crystal	symmetry	case	functional	result
HfWC	P3m1, no. 156	-	DFT (PBE)	electronic DOS in a window of about ±0.2 eV centered on the Fermi energy 0.329 states/eV per atom; mean Fermi velocity ⟨v<sub>F</sub>⟩ 2.262 10⁵ m/s
Mo<sub>3</sub>Ag	Pm-3m, no. 221	-	WC	electronic DOS in a window of about ±0.2 eV centered on the Fermi energy 0.606 states/eV per atom; mean Fermi velocity ⟨v<sub>F</sub>⟩ 6.328 10⁵ m/s
IrCuGa<sub>2</sub>	P4/mmm, no. 123	-	WC	electronic DOS in a window of about ±0.2 eV centered on the Fermi energy 0.370 states/eV per atom; mean Fermi velocity ⟨v<sub>F</sub>⟩ 4.459 10⁵ m/s
rock-salt HfC	Fm-3m	-	DFT-LDA	electronic DOS in a window of about ±0.2 eV centered on the Fermi energy 0.143 states/eV per atom; Drude ħω_p (rms average over x, y and z) 3.513 eV; direction-averaged ρλ 27.69 10⁻¹⁶ Ω m²
hexagonal molybdenum phosphide	-	-	LDA (VWN)	electronic DOS in a window of about ±0.2 eV centered on the Fermi energy 0.385 states/eV per atom; mean Fermi velocity ⟨v<sub>F</sub>⟩ 6.297 10⁵ m/s; Drude ħω_p (rms average over x, y and z) 5.545 eV; in-plane Drude plasma frequency 5.246 eV; c-axis unscreened plasma energy 6.099 eV; direction-averaged ρλ 11.04 10⁻¹⁶ Ω m²
TaNbMo<sub>2</sub>	Cmm2, no. 35	-	revPBE	electronic DOS in a window of about ±0.2 eV centered on the Fermi energy 0.658 states/eV per atom; mean Fermi velocity ⟨v<sub>F</sub>⟩ 6.112 10⁵ m/s
ZrW<sub>2</sub>	Fd-3m, no. 227	-	DFT (PBEsol)	electronic DOS in a window of about ±0.2 eV centered on the Fermi energy 0.443 states/eV per atom; Hill shear modulus 90.19 GPa; Hill-averaged Young's modulus 239.1 GPa; elastic stiffness constant C<sub>11</sub> 332.6 GPa; elastic stiffness constant C<sub>12</sub> 175.8 GPa; elastic stiffness constant C<sub>44</sub> 99.03 GPa
AuIn<sub>2</sub>	Fm-3m, no. 225	+1% (111) biaxial strain	DFT (PBEsol)	electronic DOS in a window of about ±0.2 eV centered on the Fermi energy 0.347 states/eV per atom; mean Fermi velocity ⟨v<sub>F</sub>⟩ 11.37 10⁵ m/s; Drude ħω_p (rms average over x, y and z) 7.292 eV; in-plane Drude plasma frequency 7.338 eV; c-axis unscreened plasma energy 7.199 eV; direction-averaged ρλ 11.40 10⁻¹⁶ Ω m²